r2SCAN molecular dynamics predicts that one impact of a neutral 25 eV Cl atom on fluorinated monoclinic HfO₂(-111) at a coverage of 18.3 F nm⁻² (θ = 0°, impact point 0.1 Å from the uppermost Hf atom, impact parameter 0.54 Å to an F at +1.8 Å and 0.10 Å to an Hf at 0 Å relative to the top, Ts = 0 K) (remark: one trajectory, not a mean) has a maximum depth d_max of Cl below the topmost host atom (negative above it) of -1.68 Å, a minimum projectile–F distance along the trajectory of 1.32 Å, a minimum projectile–Hf distance along the trajectory of 2.03 Å, a minimum projectile–O distance along the trajectory of 2.23 Å, a highest recoil energy among the slab's oxygen atoms of 1.52 eV and a highest recoil energy among the slab's hafnium atoms of 1.28 eV.